First-principles data

According to harmonic transition-state theory on r2SCAN+rVV10//rev-vdW-DF2, dissociation of adsorbed CH₃I into adsorbed CH₃ and an adsorbed I atom on Si-terminated IrSi(011) (axes b < a < c) (remark: the same calculation in rev-vdW-DF2 missed its lab check on barriers) has a log10 of the forward rate constant in s⁻¹ (200 °C) of 7.6, a log10 of the forward rate constant in s⁻¹ (300 °C) of 8.4, a log10 of the forward rate constant in s⁻¹ (400 °C) of 9.0, a log10 of the backward rate constant in s⁻¹ (300 °C, per site at unit coverages) of -8.3 and a log10 of the reaction probability per collision from the gas (300 °C) of -0.9.

At the harmonic transition-state theory on RPBE//rev-vdW-DF2 level, MoO₂(CH₃)Br* dissociation into MoO₂Br* and CH₃* on Mo(111) shows a log10 of the forward rate constant in s⁻¹ (200 °C) of 12.7, a log10 of the forward rate constant in s⁻¹ (300 °C) of 12.8, a log10 of the forward rate constant in s⁻¹ (400 °C) of 12.8 and a log10 of the backward rate constant in s⁻¹ (300 °C, per site at unit coverages) of 8.9.

At the harmonic transition-state theory on RPBE//rev-vdW-DF2 level, the reaction Hf(HN(CH3)2)(N(CH3)2)2(NH)* → Hf(N(CH3)2)2(NH)* + HN(CH3)2* on Hf/N-terminated HfN(100) (remark: the program warned about an electronic state) shows a log10 of the forward rate constant in s⁻¹ (200 °C) of -0.7, a log10 of the forward rate constant in s⁻¹ (300 °C) of 1.7, a log10 of the forward rate constant in s⁻¹ (400 °C) of 3.4 and a log10 of the backward rate constant in s⁻¹ (300 °C, per site at unit coverages) of 2.9.

According to harmonic transition-state theory on rev-vdW-DF2, the reaction HCOOH* → HCOO* + H* on Ru(0001) precovered with 1.3 PhEt per nm² (1.59 nm² cell, PhEt: ethylbenzene) (remark: this method missed its lab check on clean surfaces' barriers) has a log10 of the forward rate constant in s⁻¹ (200 °C) of 12.3, a log10 of the forward rate constant in s⁻¹ (300 °C) of 12.4, a log10 of the forward rate constant in s⁻¹ (400 °C) of 12.5 and a log10 of the backward rate constant in s⁻¹ (300 °C, per site at unit coverages) of 1.6.

According to harmonic transition-state theory on rev-vdW-DF2, the reaction W(CH3)Br* → WBr* + CH3* on W(110) (remark: this method missed its lab check on barriers) has a log10 of the forward rate constant in s⁻¹ (200 °C) of 3.6, a log10 of the forward rate constant in s⁻¹ (300 °C) of 5.2, a log10 of the forward rate constant in s⁻¹ (400 °C) of 6.4 and a log10 of the backward rate constant in s⁻¹ (300 °C, per site at unit coverages) of 6.6.

According to harmonic transition-state theory on RPBE//rev-vdW-DF2, the reaction cyclo[CH2CH2CHCHCH]* → CpH* + H* on Al-terminated θ-CuAl2(001) has a log10 of the forward rate constant in s⁻¹ (200 °C) of 2.2, a log10 of the forward rate constant in s⁻¹ (300 °C) of 4.1, a log10 of the forward rate constant in s⁻¹ (400 °C) of 5.4 and a log10 of the backward rate constant in s⁻¹ (300 °C, per site at unit coverages) of 5.9.

According to harmonic transition-state theory on optB88-vdW//rev-vdW-DF2, CH₃CH₂CH₂* → CH₃CHCH₂* + H* on Co(0001) (remark: the same calculation in rev-vdW-DF2 missed its lab check on barriers) has a log10 of the forward rate constant in s⁻¹ (200 °C) of 11.6, a log10 of the forward rate constant in s⁻¹ (300 °C) of 11.9, a log10 of the forward rate constant in s⁻¹ (400 °C) of 12.0 and a log10 of the backward rate constant in s⁻¹ (300 °C, per site at unit coverages) of 8.3.

At the harmonic transition-state theory on rev-vdW-DF2 level, Co(PF₃)₂* → Co(PF₃)* + PF₃* on Al/Co-terminated CoAl(110) (remark: this method missed its lab check on barriers; an earlier saddle may be higher; the saddle is mainly another motion than the bond's breaking) shows a log10 of the forward rate constant in s⁻¹ (200 °C) of 10.4, a log10 of the forward rate constant in s⁻¹ (300 °C) of 10.8, a log10 of the forward rate constant in s⁻¹ (400 °C) of 11.1 and a log10 of the backward rate constant in s⁻¹ (300 °C, per site at unit coverages) of 7.0.